Q: What does r2SCAN+rVV10 give for the etch step (*Ge)2SiF2 + F2(g) → (*Ge)SiF3 + *GeF (F2 breaking the Si-Ge back bond; once the site has reacted with 1 F2; Ge in place of three of the site's Si neighbours) on Si(100)-(2×1), with one F on each dimer atom (1.18 nm² cell) (remark: a ligand bridges two atoms, which the equation doesn't show)?
A: The length of the newly formed Si-F bond in the product is 1.62 angstrom and the length of the newly formed Ge-F bond in the product is 1.89 angstrom.

Task: estimate the RPBE//r2SCAN+rVV10 result for the reaction In* + 3 F* + pyridine(g) → In vacancy + InF3(py)(g) (py = pyridine) at a top In atom (originally bonded to 6 F) on InF3(01-12) (1.17 nm² cell) (remark: not checked against measurements).
Answer: ΔE_overall per atom removed 2.13 eV

Task: estimate the r2SCAN result for an O atom (neighbours Ga at 1.92 Å (which has 3 O), Zn at 2.03 Å (4 O), In at 2.23 Å (5 O), In at 2.33 Å (5 O); 2.68 Å from the defect) at interstitial H (charge -1; as H on metal; nearest metals Ga at 1.6 Å, In at 2.2 Å, Zn at 3.5 Å, Zn at 3.8 Å and In at 4.0 Å) in InGaZnO4 in a low-density amorphous state at 4.75 g/cm³ (remark: not checked against measurements; a learned potential made the glass; usually not the lowest form at this charge; without the cell's charged background, about 0.2 eV higher per unit of positive charge; with the core hole its sign may differ).
Answer: initial-state O 1s core-level binding energy shift relative to the O average in the defect-free film 0.12 eV and initial-state chemical shift of the O 1s XPS binding energy from the same atom's defect-free value -0.44 eV

Q: What does r2SCAN+rVV10 give for single Au atom on unsupported 1H-phase MoS2 monolayer with one Mo atom removed (adsorption site, 80-atom periodic sheet)?
A: The highest occupied level relative to vacuum on the atom side is -5.58 eV and the lowest unoccupied molecular orbital (LUMO) energy with respect to the vacuum on the atom's side of the sheet is -5.09 eV.

Task: estimate the transition-state theory on rev-vdW-DF2//r2SCAN+rVV10 result for tricarbonyl(trimethylenemethane)ruthenium adsorbed on a full inhibitor layer of trimethoxy(propyl)silane (bound by Si(nPr)(OMe)3 → SiC5H13O2* + CH2O* + ½ H2; 2.0 per nm²) on bare Mo(110) (1.54 nm² cell) (remark: not checked against measurements; with estimated vibrations).
Answer: activation energy for molecular desorption from the Arrhenius equation at 250 °C 0.47 eV, log10 of the molecular desorption rate constant in s⁻¹ at 150 °C 11.9 and log10 of the molecular desorption rate constant in s⁻¹ at 250 °C 13.0

Q: What does HSE06 + Boltzmann transport with a constant mean free path give for B2Ir3Y (P6/mmm) (r2SCAN-optimized geometry) (remark: the same calculation in r2SCAN missed its lab check; so anisotropic that a polycrystal's value can lie far from the mean)?
A: The 295 K Hall concentration (unsigned, from the mean Hall coefficient) is 5.85 ×10²² cm⁻³ and the ratio of Hall mobility to mean free path (in nm) at 295 K is 0.567 cm²/Vs.

Q: What does ωB97M-V/SMD//B3LYP-D4 give for the aqueous cleavage of the Ge-S bond of Ge(OH)3-SGeH3 (a cluster model of sulfur-passivated germanium) by water (associative reaction in pure water with 3 more waters included explicitly) (remark: this method missed its lab check)?
A: The gas-phase electronic contribution to ΔG‡ at 25 °C is 26.4 kJ mol⁻¹, the solvation contribution to the Gibbs free energy of activation (implicit solvent, 25 °C) is -0.3 kJ mol⁻¹, the zero-point component ΔE_ZPE of the Gibbs activation energy at 25 °C is 12.1 kJ mol⁻¹, the thermal enthalpy component of the free energy barrier at 25 °C is -6.6 kJ mol⁻¹ and the ΔG‡ − ΔH‡ at 25 °C (entropic term, −TΔS‡) is 58.7 kJ mol⁻¹.

Q: What does rev-vdW-DF2//r2SCAN+rVV10 give for the reaction HfCp2Cl2 → HfC10H10Cl* + Cl* (HfCp2Cl2 = dichlorobis(cyclopentadienyl)hafnium) on a-HfO2 (6.7 OH/nm²) (supercell area of 1.19 nm²) (remark: not checked against measurements; one patch of a glass that a learned potential made)?
A: The reaction energy from the separated reactants to the adsorbed products is -1.19 eV.